{"compound": "Ga2Al2AsP3", "space_group": "Pm, no. 6", "method": "MACE-MPA-0+D3(BJ) (machine-learned potential)", "energy of mixing from GaAlAs2 and GaAlP2 in the Pmn21 structure [meV/atom]": -3.501}
{"compound": "GaAlAsP", "space_group": "Pm", "method": "HSEsol", "remark": "doubtful: it includes the strain energy of another functional's geometry", "energy of mixing from GaAlAs2 and GaAlP2 in the Pmn21 structure [meV/atom]": 7.225}